[LDA (VWN)] LuSbO3 in R-3: calculated direct band gap = 3.210 eV
[r2SCAN meta-GGA] InGdN2 in R-3m, under biaxial strain of +1% in the (0001) plane: magnetic moment = 1.75 μB per atom
[PET-OMat-S+D3(BJ) (machine-learned potential)] VHfCl8 in P2: lowest zone-center optical phonon frequency (negative if imaginary) = 41.36 cm^-1
[r2SCAN meta-GGA] ordered Ge0.8Sn0.2 in I-4m2: density = 5.400 g/cc, average nearest-neighbor distance = 2.526 Å, lattice constant a = 4.142 Å, unit-cell parameter c = 29.35 Å, average nearest-neighbor distance at the 4-coordinate Sn site = 2.611 Å
[DFT (PBE)] Mg2Li in P6_3/mmc, +2% uniaxial strain parallel to [0001] (remark: doubtful): N(E) within ~0.2 eV of E_F = 0.387 states/eV per atom
[r2SCAN meta-GGA] CuAsF4 in R-3m, in the unit cell of CuSbF4: average nearest-neighbor distance = 2.133 Å, average nearest-neighbor distance at the 8-coordinate As site = 2.286 Å
[PET-OMat-S (machine-learned potential)] MgCNi3 in Pm-3m: volume = 11.1 Å3/atom
[r2SCAN meta-GGA] Sb2SeTe2, ultrathin sheet: EA = 4.17 eV
[DFT (PBE)] Zn3Si2GeN6 in P31m, +0.8% uniaxial strain parallel to [11-20]: calculated E_g = 0.00 eV
[DFT (PBE)] HfVO4 in I-4m2, -1% biaxial strain in the (001) plane: spin polarization around the Fermi energy = 98.69 %, maximum local spin moment = 1.030 μB, strain energy = 2.308 meV per atom, avg. in-plane stress (+ = tension) = -2.767 GPa
[DFT (PBEsol)] Fe2O3 in R-3c, +1.5% biaxial strain in the (10-10) plane, other dimensions held: magnetic moment = 0.40 μB per atom [measured: unstrained Fe2O3 (γ, Fd-3m): saturation moment per atom = 0.46 μB (extrapolated to 0 K)]
[DFT (PBEsol)] GaTlIn2Te4 in I222, -3.6% (100) biaxial strain, out-of-plane dimension fixed: average nearest-neighbor distance = 2.849 Å, minimum first-shell coordination distance d_min of In = 2.799 Å, largest In–ligand distance in the first coordination shell = 3.454 Å